Simulation summary

zinc-blende GaP in F-43m, Os replacing Ga (Os_Ga), charge +1, atom: P with 1 Os at 2.27 Å and 3 Ga at 2.41 Å, 2.3 Å from the defect / r2SCAN ΔSCF (remark: such values missed their lab check, which had only other elements; one k-point can split like atoms by about 0.3 eV) / P 2p XPS chemical shift relative to the defect-free host 0.61 eV / initial-state contribution to the P 2p core-level shift relative to the perfect crystal 0.72 eV / final-state term of the P 2p CLS (referenced to the defect-free bulk) -0.11 eV
zinc-blende InP, Y replacing In (Y_In), charge 0, atom: P with 3 In at 2.55 Å and 1 Y at 2.68 Å, 2.7 Å from the defect / r2SCAN ΔSCF (remark: such values missed their lab check, which had only other elements; one k-point can split like atoms by about 0.3 eV) / P 2p XPS chemical shift relative to the defect-free host -0.33 eV / initial-state contribution to the P 2p core-level shift relative to the perfect crystal -0.45 eV / final-state term of the P 2p CLS (referenced to the defect-free bulk) 0.12 eV